DFT results

When hexagonal Bi7 In12 Sn2 (P-6) is calculated with r2SCAN+rVV10, the resistivity–mean free path product along the worst axis is 29.9 ×10⁻¹⁶ Ω m².

When rhombohedral Ac2 Mg1 O6 V1 (R-3) is calculated with r2SCAN+U, the V magnetic moment is 0.80 μB.

We ran DFT-HSE06 on orthorhombic Ba4 Bi1 O15 Sc1 Ti4 (Cmmm) and found that its theoretical SOC-corrected band gap is 2.73 eV.

When orthorhombic As3 Rh4 Sn1 (Imm2) is calculated with DFT-r2SCAN, the enthalpy of formation is -0.51 eV per atom.

We ran DFT-r2SCAN on trigonal La2 Y1 (P-3m1) and found that its real permittivity ε′ at 633 nm is -9.6 and its imaginary permittivity ε″ at 633 nm is 24.

We ran DFT-r2SCAN on tetragonal Au1 Pt4 Si3 Y2 (P-4m2) and found that its width of the hyperbolic frequency range is 0.00 eV and its absorptive part ε2 of the interband dielectric function averaged from 800 to 2500 nm is 32.

We ran r2SCAN+rVV10 on CaAgSeBr (R-3m) and found that its theoretical smallest direct gap is 2.07 eV.

When orthorhombic Dy2 Ge1 N5 Ta1 (Cmc21) is calculated with DFT-r2SCAN, the electron effective mass along [100] is 0.19 m_0, the electron effective mass me* along the c direction is 0.72 m_0 and the electron effective mass me* along the b direction is 1.1 m_0.

When triclinic O41 Sr7 Te12 V4 (P-1) is calculated with r2SCAN shifted to the HSE06 gap, the direct absorption onset at α = 1 μm⁻¹ is 4.01 eV, the theoretical onset energy in excess of the band gap Eg is 0.02 eV, the direct absorption onset at α = 10 μm⁻¹ is 4.51 eV, the α_dir(589 nm) is 0.00 per μm and the maximum theoretical PV efficiency for a 0.5-micrometer-thick absorber (direct absorption only) is 0.0 %.

We ran DFT-r2SCAN on tetragonal As2 La3 N4 Ta2 (I4/mmm) and found that its CIELAB lightness L* is 69, its a* (CIELAB colour) is 2, its b* is 3 and its CIELAB chroma C* is 4.

When hexagonal Fe6 Sn6 Ti1 (P6/mmm) is calculated with DFT-r2SCAN, the resistivity–mean free path product along the worst axis is 138 ×10⁻¹⁶ Ω m².

When monoclinic As4 Hf1 Sc2 Y1 (P2/m) is calculated with DFT-r2SCAN, the mean Bader basin volume V_Bader of Y is 14.7 Å3, the mean Bader basin volume V_Bader of Sc is 11.2 Å3, the mean Bader basin volume V_Bader of Hf is 14.6 Å3 and the mean Bader basin volume V_Bader of As is 29.4 Å3.